r2SCAN meta-GGA run on trigonal Cu2ZrAs2 (P-3m1) finished: net magnetic moment μ = 0.00 Bohr magnetons per atom
r²SCAN+rVV10 run on Ba2AcPb (Fm-3m) finished: net magnetic moment μ = 0.00 Bohr magnetons per atom
r2SCAN meta-GGA run on RbLiZnO2 (C2/m) finished: net magnetic moment μ = 0.00 Bohr magnetons per atom
r2SCAN meta-GGA run on Ti2CuCd (P4/mmm) (remark: the magnetic order is undecided) finished: net magnetic moment μ = 0.00 Bohr magnetons per atom
r2SCAN meta-GGA run on orthorhombic CoY2Ge6 (Amm2) finished: net magnetic moment μ = 0.00 Bohr magnetons per atom
r²SCAN+rVV10 run on CsCl-type potassium chloride finished: net magnetic moment μ = 0.00 Bohr magnetons per atom
r²SCAN+rVV10 run on tetragonal Tl2Pd (I4/mcm) finished: net magnetic moment μ = 0.00 Bohr magnetons per atom
r2SCAN meta-GGA run on Sr4P6N12S (I-43m) finished: net magnetic moment μ = 0.00 Bohr magnetons per atom